Calculated properties

compound, space group, system, theory, remark, result
ordered Si0.375Ge0.625, R3m, -, PET-MAD-S 1.6 (machine-learned potential), -, V/N 21.8 Å³/atom
disilicon dinitride oxide, Cmc2_1, -, r2SCAN meta-GGA, -, largest O–ligand distance in the first coordination shell 1.625 Å
PdPtSe2, Pmmm, on the lattice of PdPtS2, r2SCAN meta-GGA, -, density of states within about 0.2 eV of the Fermi energy 0.041 states/eV per atom
Cs2Na2SeTe, P4mm, -, PET-OMAD-S (machine-learned potential), -, average lattice thermal conductivity at 300 K 0.687 W m-1 K-1; 300 K lattice thermal conductivity (LTC) transverse to the c axis 0.797 W m-1 K-1; c-axis κ_lat at 300 K 0.466 W m-1 K-1; average lattice thermal conductivity of the isotopically pure crystal at 300 K 0.688 W m-1 K-1
orthorhombic beryllium silicon nitride, -, +1.6% biaxial strain in the (001) plane, GGA-PBEsol, without LO-TO splitting, ω_max(Γ) 904 1/cm
ordered Hf0.5Ti0.5Sn2, I422, -, r2SCAN meta-GGA, doubtful: the cell and its end members may not have kept one structure, enthalpy of mixing ΔH_mix from the I4/mcm end members HfSn2 and TiSn2 7.763 meV atom⁻¹
Sn6SiO8, F-43m, at 5 GPa, GGA-PBEsol, without LO-TO splitting, ω_max(Γ) 883 1/cm
CsRbLi3Br5, Cm, -, GGA-PBEsol, -, ΔH_f -1.75 eV per atom
La2Pt4ZnAg3, C222, -1% biaxial strain in the (100) plane, GGA-PBEsol, -, density of states within about 0.2 eV of the Fermi energy 0.390 states/eV per atom; E(ε) − E(0) 2.386 meV atom⁻¹; mean in-plane stress σ_∥ (positive = tensile) -1.932 GPa
TiAlSi, P-62m, -, r2SCAN+SOC, doubtful: it includes the strain energy of another functional's geometry, ΔH_f -0.45 eV per atom
Ag2In, Cmcm, +1.5% biaxial strain in the (001) plane, GGA-PBEsol, -, density of states within about 0.2 eV of the Fermi energy 0.266 states/eV per atom; mean in-plane stress σ_∥ (positive = tensile) 1.897 GPa
LiZrRhSn, F-43m, -, MS2, -, hole eff. mass (directional harmonic avg.) 0.929 m_e
ZrMn2O6, P-31m, at 7.5 GPa, r2SCAN meta-GGA, not the ground state; without LO-TO splitting, ω_max(Γ) 800 1/cm
Rb2TeO4, I4/mmm, -, r2SCAN meta-GGA, -, hole eff. mass (directional harmonic avg.) 2.355 m_e
RuRh4Al5, P4/mmm, on the lattice of RuCo4Al5, HSE06 hybrid DFT, -, density of states within about 0.2 eV of the Fermi energy 0.140 states/eV per atom
ordered PbGe0.25Sn0.75, Cmm2, "+3.6% uniaxial strain along [001], other dimensions held", DFT-LDA, -, density of states within about 0.2 eV of the Fermi energy 0.209 states/eV per atom; E(ε) − E(0) 7.297 meV atom⁻¹; axial stress under uniaxial loading (tensile positive) 1.777 GPa
Cs2GeCl2Br2, I4/mmm, -, GGA-PBEsol, -, lowest zone-centre optic mode frequency (negative when imaginary) -110.9 1/cm
Au2N2C2SO, Pm, on the lattice of Ag2N2C2SO, rVV10, -, mean distance to the closest neighbouring atom 1.464 Å; Au-site bond length averaged over the 2 nearest neighbours 2.051 Å
In2Al2AsBi3, P3m1, -, PET-MAD-S 1.6+D3(BJ) (machine-learned potential), -, V/N 32.2 Å³/atom
RbAsCl3F, P1, "-4.5% biaxial strain in the (001) plane, other dimensions held", r2SCAN0, -, calculated min. direct gap 5.671 eV
KAgAsCl6, C2, -, PET-MAD-S 1.6 (machine-learned potential), -, V/N 29.1 Å³/atom
CsLiZrBr4Cl2, C2, -, r2SCAN meta-GGA, doubtful, hole eff. mass (directional harmonic avg.) 7.074 m_e
Hf4Ge4SeS3, I4mm, -, PET-OMat-S (machine-learned potential), -, ΔH_f -1.02 eV per atom
HfZrNbTe6, P3m1, -, rVV10, without LO-TO splitting, ω_max(Γ) 222 1/cm